DFT results

Q: What does r²SCAN give for an O atom (bonded to 2 In, 1 Ga and 1 Zn; 3.81 Å from the defect) at interstitial H (charge +1; as a hydroxyl; nearest metals Zn at 2.2 Å, Zn at 2.4 Å, In at 2.5 Å, Ga at 2.7 Å and Ga at 2.8 Å) in amorphous InGaZnO$_{4}$ (remark: not checked against measurements; a learned potential made the glass; without the cell's charged background, about 0.2 eV higher per unit of positive charge; with the core hole its sign may differ)?
A: The initial-state O 1s binding-energy shift (relative to its element's mean in the defect-free film) is 1.07 eV and the initial-state O 1s binding-energy shift (relative to the same atom without the defect) is 0.47 eV.